Calculated properties

The P vacancy at the P core of the 30° Shockley partial in InP (indium phosphide) [F-43m] (Burgers vector 1/6⟨112⟩, line along ⟨110⟩, glide plane (111), core structure: glide set, with its core atoms paired along the line, one defect per 16.7 Å of line) was studied in HSE06 on r²SCAN geometries (remark: the same calculation in r2SCAN missed its lab check in Si; includes the potential of a charged line, which depends on the cell), where its binding energy to the dislocation (positive = attractive) at a Fermi level 0.55 eV above the VBM equals 0.79 eV and its binding energy to the dislocation (positive = attractive) at a Fermi level 1.29 eV above the VBM equals 1.72 eV.
Interstitial O at the B core of the 30° Shockley partial in BAs [F-43m] (Burgers vector 1/6⟨112⟩, line along ⟨110⟩, glide plane (111), core structure: glide set, with its core atoms paired along the line, one defect per 13.5 Å of line) was studied in HSE06 on r²SCAN geometries (remark: the same calculation in r2SCAN missed its lab check in Si), where its segregation energy to the dislocation for charge state 0, sign chosen so that positive means attraction equals 2.22 eV.
Within HSE06 on r²SCAN geometries, interstitial Ni at the threading edge (a-type) dislocation in GaN (gallium nitride) [P63mc] (Burgers vector 1/3⟨11-20⟩, line along [0001], glide plane (1-100), core structure: 8 ring, one defect per 10.4 Å of line) (remark: the same calculation in r2SCAN missed its lab check in Si; the clean core has a lower form, which was corrected for; the core shifts or is rebuilt, so it depends on the defects' spacing) is found to have a binding energy to the dislocation (positive = attractive) at a Fermi level 0.65 eV above the VBM of 3.96 eV and a binding energy to the dislocation (positive = attractive) at a Fermi level 2.84 eV above the VBM of 5.81 eV.
Ge on C's site at the 90° Shockley partial in C [Fd-3m] (Burgers vector 1/6⟨112⟩, line along ⟨110⟩, glide plane (111), core structure: glide set, with the double-period reconstruction, one defect per 10.1 Å of line) was studied in HSE06 on r²SCAN geometries (remark: the same calculation in r2SCAN missed its lab check in Si), where its segregation energy to the dislocation for charge state 0, sign chosen so that positive means attraction equals 3.23 eV.
Within DFT-r2SCAN, Sn on Al's site at the threading screw (c-type) dislocation in AlN (aluminum nitride) [P63mc] (pure screw, b = [0001] along its own line, minimum-energy core found, single defect in a cell 10.0 Å long along the line) (remark: this method missed its lab check in Si) is found to have a segregation energy to the dislocation for charge state +1, sign chosen so that positive means attraction of 1.61 eV, a segregation energy to the dislocation for charge state 0, sign chosen so that positive means attraction of 3.32 eV and a segregation energy to the dislocation for charge state -1, sign chosen so that positive means attraction of 4.71 eV.
Within DFT-r2SCAN, Cd on Ga's site at the As core of the 90° Shockley partial in GaAs (gallium arsenide) [F-43m] (Burgers vector 1/6⟨112⟩, line along ⟨110⟩, glide plane (111), core structure: glide set, with the double-period reconstruction, one defect per 16.0 Å of line) (remark: this method missed its lab check in Si; includes the potential of a charged line, which depends on the cell) is found to have a segregation energy to the dislocation for charge state -1, sign chosen so that positive means attraction of 0.73 eV.
Within HSE06 on r²SCAN geometries, Au on Si's site at the perfect screw dislocation in Si [Fd-3m] (Burgers vector 1/2⟨110⟩, line along ⟨110⟩, core structure: glide set, reconstructed with a double period, one defect per 15.4 Å of line) (remark: the same calculation in r2SCAN missed its lab check) is found to have a binding energy to the dislocation (positive = attractive) at a Fermi level 0.22 eV above the VBM of 1.81 eV and a binding energy to the dislocation (positive = attractive) at a Fermi level 0.95 eV above the VBM of 1.72 eV.
Within dielectric-dependent r²SCAN hybrid on r²SCAN geometries, V on Si's site at the C core of the 30° Shockley partial in SiC [F-43m] (Burgers vector 1/6⟨112⟩, line along ⟨110⟩, glide plane (111), core structure: glide set, with its core atoms paired along the line, one defect per 12.3 Å of line) (remark: the same calculation in r2SCAN missed its lab check in Si) is found to have a dislocation binding energy with the Fermi level at the middle of the band gap, positive if attractive, defect charge +1 in the bulk and 0 at the dislocation core of 0.79 eV.
Zr on Au's site at the 1/2⟨110⟩ edge dislocation in Au [Fm-3m] (slip vector 1/2⟨110⟩ on (111), line sense along ⟨112⟩, one defect per 10.0 Å of dislocation length) was studied in DFT-PBEsol (remark: the same calculation in r2SCAN missed its lab check in other metals), where its binding energy to the dislocation (positive = attractive) equals 0.07 eV.
Within HSE06 on r²SCAN geometries, Cu on Zn's site at the Se core of the 30° Shockley partial in ZnSe [F-43m] (Burgers vector 1/6⟨112⟩, line along ⟨110⟩, glide plane (111), lowest core structure found, one defect per 16.0 Å of line) (remark: the same calculation in r2SCAN missed its lab check in Si; only the best place tried, as it's hardly bound or is repelled; the core shifts or is rebuilt, so it depends on the defects' spacing; includes the potential of a charged line, which depends on the cell) is found to have a dislocation binding energy with the Fermi level at the middle of the band gap, positive if attractive, defect charge -1 in the bulk and +1 at the dislocation core of 0.12 eV.
Co on Ge's site at the perfect screw dislocation in Ge [Fd-3m] (Burgers vector 1/2⟨110⟩, line along ⟨110⟩, core structure: glide set, reconstructed with a double period, one defect per 16.1 Å of line) was studied in DFT-r2SCAN (remark: this method missed its lab check in Si), where its segregation energy to the dislocation for charge state 0, sign chosen so that positive means attraction equals 0.71 eV and its segregation energy to the dislocation for charge state -1, sign chosen so that positive means attraction equals 0.70 eV.
N on Te's site at the Te core of the 30° Shockley partial in CdTe (cadmium telluride) [F-43m] (b = (1/6)⟨112⟩, line along ⟨110⟩, gliding on (111), most stable core structure found, 18.5 Å of dislocation line per defect) was studied in DFT-r2SCAN (remark: this method missed its lab check in Si; includes the potential of a charged line, which depends on the cell), where its binding energy to the dislocation (positive = attractive) at a Fermi level 0.51 eV above the VBM equals 0.53 eV and its binding energy to the dislocation (positive = attractive) at a Fermi level 1.12 eV above the VBM equals -0.11 eV.
Within RPBE on PBEsol geometries, Mn on W's site at the ⟨100⟩ edge dislocation in W [Im-3m] (Burgers vector ⟨100⟩, line along ⟨011⟩, glide plane (011), one defect per 8.9 Å of line) (remark: the same calculation in r2SCAN missed its lab check) is found to have a binding energy to the dislocation (positive = attractive) of 1.70 eV.
Within HSE06 on r²SCAN geometries, Ge on Al's site at the Sb core of the 30° Shockley partial in AlSb (aluminum antimonide) [F-43m] (Burgers vector 1/6⟨112⟩, line along ⟨110⟩, glide plane (111), core structure: glide set, with its core atoms paired along the line, one defect per 17.5 Å of line) (remark: the same calculation in r2SCAN missed its lab check in Si; the core shifts or is rebuilt, so it depends on the defects' spacing; includes the potential of a charged line, which depends on the cell) is found to have a binding energy to the dislocation (positive = attractive) at a Fermi level 0.14 eV above the VBM of 0.02 eV and a binding energy to the dislocation (positive = attractive) at a Fermi level 1.01 eV above the VBM of 0.47 eV.
Within HSE06 on r²SCAN geometries, Mg on Ga's site at the P core of the 30° Shockley partial in GaP (gallium phosphide) [F-43m] (Burgers vector 1/6⟨112⟩, line along ⟨110⟩, glide plane (111), core structure: glide set, with its core atoms paired along the line, one defect per 15.4 Å of line) (remark: the same calculation in r2SCAN missed its lab check in Si; includes the potential of a charged line, which depends on the cell) is found to have a segregation energy to the dislocation for charge state -1, sign chosen so that positive means attraction of 0.69 eV.
Within DFT-r2SCAN, In on Al's site at the As core of the 30° Shockley partial in AlAs [F-43m] (Burgers vector 1/6⟨112⟩, line along ⟨110⟩, glide plane (111), core structure: glide set, with its core atoms paired along the line, one defect per 16.1 Å of line) (remark: this method missed its lab check in Si) is found to have a segregation energy to the dislocation for charge state 0, sign chosen so that positive means attraction of 0.19 eV.